{"compound": "gaseous GaCl2(NHMe)", "method": "PBE0-D3(BJ)", "dipole moment [D]": 2.74, "HOMO energy [eV]": -7.39, "calculated HOMO-LUMO gap [eV]": 6.17, "zero-point energy [kJ/mol]": 149.3, "standard entropy at 298 K [J/(mol K)]": 374, "harmonic wavenumber of the strongest infrared band [cm-1]": 1149}
{"compound": "an isolated pair of neutral O and P atoms", "system": "lowest electronic state found, positive if the P end is positive", "method": "scalar-relativistic r2SCAN", "dipole moment (0.8 Å apart) [D]": -0.43, "dipole moment (0.9 Å apart) [D]": -0.32, "dipole moment (1 Å apart) [D]": -0.03, "dipole moment (1.1 Å apart) [D]": 0.34, "dipole moment (1.2 Å apart) [D]": 0.75, "dipole moment (1.3 Å apart) [D]": 1.17}
{"compound": "gaseous SiCl3(acac)", "system": "acac: acetylacetonato", "method": "PBE0-D3(BJ)", "dipole moment [D]": 8.14, "HOMO energy [eV]": -7.68, "calculated HOMO-LUMO gap [eV]": 5.03, "zero-point energy [kJ/mol]": 314.2, "standard entropy at 298 K [J/(mol K)]": 482, "harmonic wavenumber of the strongest infrared band [cm-1]": 1597}
{"compound": "gaseous TaH(NMe2)4", "method": "PBE0-D3(BJ)", "dipole moment [D]": 1.84, "HOMO energy [eV]": -5.89, "calculated HOMO-LUMO gap [eV]": 5.59, "zero-point energy [kJ/mol]": 879.4, "standard entropy at 298 K [J/(mol K)]": 606, "harmonic wavenumber of the strongest infrared band [cm-1]": 2978}
{"compound": "gaseous InMe2(iPr)", "method": "PBE0-D3(BJ)", "dipole moment [D]": 0.23, "HOMO energy [eV]": -6.33, "calculated HOMO-LUMO gap [eV]": 5.37, "zero-point energy [kJ/mol]": 426.5, "standard entropy at 298 K [J/(mol K)]": 454, "harmonic wavenumber of the strongest infrared band [cm-1]": 3004}
{"compound": "gaseous Cr(iPr-fmd)3", "system": "iPr-fmd: N,N'-diisopropylformamidinato", "method": "PBE0-D3(BJ)", "dipole moment [D]": 0.72, "HOMO energy [eV]": -5.35, "calculated HOMO-LUMO gap [eV]": 5.12, "zero-point energy [kJ/mol]": 1710.3, "standard entropy at 298 K [J/(mol K)]": 886, "harmonic wavenumber of the strongest infrared band [cm-1]": 1652}
{"compound": "Te–Ta pair (neutral atoms, isolated)", "system": "for the lowest state found, signed by the polarity of the tantalum end", "method": "scalar-relativistic r2SCAN", "dipole moment (0.4 Å apart) [D]": 1.23, "dipole moment (0.45 Å apart) [D]": 3.50, "dipole moment (0.5 Å apart) [D]": 0.44, "dipole moment (0.6 Å apart) [D]": 1.99, "dipole moment (0.7 Å apart) [D]": 0.82, "dipole moment (0.8 Å apart) [D]": 0.21}
{"compound": "gaseous Ti(OMe)4(C2H4)", "method": "PBE0-D3(BJ)", "dipole moment [D]": 1.26, "HOMO energy [eV]": -7.53, "calculated HOMO-LUMO gap [eV]": 6.83, "zero-point energy [kJ/mol]": 573.6, "standard entropy at 298 K [J/(mol K)]": 631, "harmonic wavenumber of the strongest infrared band [cm-1]": 1192}
{"compound": "Cs–Hg pair (neutral atoms, isolated)", "system": "for the lowest state found, signed by the polarity of the mercury end", "method": "scalar-relativistic r2SCAN", "dipole moment (0.9 Å apart) [D]": -1.53, "dipole moment (1 Å apart) [D]": -1.63, "dipole moment (1.1 Å apart) [D]": -3.69, "dipole moment (1.2 Å apart) [D]": -4.72, "dipole moment (1.3 Å apart) [D]": -5.30, "dipole moment (1.4 Å apart) [D]": -5.70}
{"compound": "gaseous SiH2(C2H4)", "system": "name: (ethylene)dihydridosilicon", "method": "ωB97M-V without VV10//ωB97X-D3(BJ)", "dipole moment [D]": 0.01}
{"compound": "gaseous In(vinyl)", "system": "name: vinylindium", "method": "ωB97M-V without VV10//ωB97X-D3(BJ)", "dipole moment [D]": 0.43}
{"compound": "gaseous SiH3(NCO)", "method": "PBE0-D3(BJ)", "dipole moment [D]": 2.12, "HOMO energy [eV]": -8.72, "calculated HOMO-LUMO gap [eV]": 8.35, "zero-point energy [kJ/mol]": 100.9, "standard entropy at 298 K [J/(mol K)]": 304, "harmonic wavenumber of the strongest infrared band [cm-1]": 2431}
{"compound": "gaseous Mo(NH2)F5", "method": "ωB97X-D3(BJ)", "dipole moment [D]": 4.16}
{"compound": "gaseous MgCp2(OH2)", "method": "PBE0-D3(BJ)", "dipole moment [D]": 3.86, "HOMO energy [eV]": -5.84, "calculated HOMO-LUMO gap [eV]": 5.01, "zero-point energy [kJ/mol]": 502.8, "standard entropy at 298 K [J/(mol K)]": 472, "harmonic wavenumber of the strongest infrared band [cm-1]": 785}
{"compound": "Li–Fe pair (neutral atoms, isolated)", "system": "for the lowest state found, signed by the polarity of the iron end", "method": "scalar-relativistic r2SCAN", "dipole moment (0.7 Å apart) [D]": 2.45, "dipole moment (0.8 Å apart) [D]": 2.17, "dipole moment (0.9 Å apart) [D]": 1.81, "dipole moment (1 Å apart) [D]": 1.39, "dipole moment (1.1 Å apart) [D]": -1.72, "dipole moment (1.2 Å apart) [D]": -1.68}
{"compound": "gaseous Ru(OC6H5)(C2H5)(CO)2", "method": "ωB97X-D3(BJ)", "dipole moment [D]": 2.91}
{"compound": "gaseous SiH3CH2CHCH2", "method": "PBE0-D3(BJ)", "dipole moment [D]": 0.57, "HOMO energy [eV]": -7.21, "calculated HOMO-LUMO gap [eV]": 7.03, "zero-point energy [kJ/mol]": 249.1, "standard entropy at 298 K [J/(mol K)]": 323}
{"compound": "gaseous Mg(CF3)2", "method": "PBE0-D3(BJ)", "dipole moment [D]": 0.01, "HOMO energy [eV]": -8.11, "calculated HOMO-LUMO gap [eV]": 6.40, "zero-point energy [kJ/mol]": 67.0, "standard entropy at 298 K [J/(mol K)]": 413, "harmonic wavenumber of the strongest infrared band [cm-1]": 1040}
{"compound": "gaseous Rh(NH2)", "system": "name: amidorhodium", "method": "ωB97M-V without VV10//ωB97X-D3(BJ)", "dipole moment [D]": 1.64}
{"compound": "gaseous MoCp(allyl)(CO)2", "method": "PBE0-D3(BJ)", "dipole moment [D]": 4.24, "HOMO energy [eV]": -5.75, "calculated HOMO-LUMO gap [eV]": 4.95, "zero-point energy [kJ/mol]": 456.1, "standard entropy at 298 K [J/(mol K)]": 458, "harmonic wavenumber of the strongest infrared band [cm-1]": 2060}
{"compound": "gaseous Rh(CH2CHCH2)2(SiH3)", "method": "ωB97X-D3(BJ)", "dipole moment [D]": 2.02}
{"compound": "Tc–Hg pair (neutral atoms, isolated)", "system": "for the lowest state found, signed by the polarity of the mercury end", "method": "scalar-relativistic r2SCAN", "dipole moment (1.5 Å apart) [D]": 0.20, "dipole moment (1.6 Å apart) [D]": -1.04, "dipole moment (1.8 Å apart) [D]": -1.93, "dipole moment (2 Å apart) [D]": -0.30, "dipole moment (2.2 Å apart) [D]": -0.27, "dipole moment (2.4 Å apart) [D]": -0.22}
{"compound": "Rb–Rh pair (neutral atoms, isolated)", "system": "for the lowest state found, signed by the polarity of the rhodium end", "method": "scalar-relativistic r2SCAN", "dipole moment (0.7 Å apart) [D]": 1.03, "dipole moment (0.8 Å apart) [D]": -0.52, "dipole moment (0.9 Å apart) [D]": -0.79, "dipole moment (1 Å apart) [D]": 0.13, "dipole moment (1.1 Å apart) [D]": 0.84, "dipole moment (1.2 Å apart) [D]": 1.08}
{"compound": "Tc–Pb pair (neutral atoms, isolated)", "system": "for the lowest state found, signed by the polarity of the lead end", "method": "scalar-relativistic r2SCAN", "dipole moment (0.9 Å apart) [D]": -0.74, "dipole moment (1 Å apart) [D]": -1.13, "dipole moment (1.1 Å apart) [D]": -1.40, "dipole moment (1.2 Å apart) [D]": -1.11, "dipole moment (1.3 Å apart) [D]": -0.78, "dipole moment (1.4 Å apart) [D]": -0.72}